| formula | symmetry | system | method | result |
|---|---|---|---|---|
| trigonal AlB$_{2}$N$_{3}$ | P3m1, no. 156 | under 10 GPa | r²SCAN | average volume per atom 7.2 Å³ per atom |
| B2 CoAl | Pm-3m | +3.6% shear strain between [110] and [001] | r²SCAN | lowest Γ-point phonon frequency excluding acoustic modes (imaginary reported as negative) 322.7 cm⁻¹ |